Compound	Symmetry	Method	Result
Ba4SnTeI2	P2/m	r2SCAN+rVV10	mean Ba Bader volume 31.9 Å³; mean Sn Bader volume 62.0 Å³; mean Te Bader volume 57.1 Å³; mean I Bader volume 57.5 Å³
Ga-Al-Bi compound GaAlBi2	I-42d	r2SCAN+rVV10	volume-normalised absorption cross-section of a small spherical particle in water over 400–700 nm 9.6 μm²/μm³; volume-normalised absorption cross-section of a small spherical particle in water over 700–1350 nm 2.8 μm²/μm³